DFT results

- the reaction Ni(tmeda)Cl2* + Al(N(CH3)2)2* → Ni(tmeda)Cl* + Al(N(CH3)2)2Cl* on Al-terminated NiAl(100), tmeda: tetramethylethylenediamine: rev-vdW-DF2 (remark: the barrier may be far too high, as the path may not begin at the reactant's lowest pose) stretched Ni-Cl bond length in the TS geometry (bond breaking) 3.03 Å, transition-state Cl–Al distance for the bond being formed 3.79 Å, ν‡ (magnitude of the imaginary frequency, fixed slab) 65 cm^-1, ZPE(TS) − ZPE(reactant state) -0.04 eV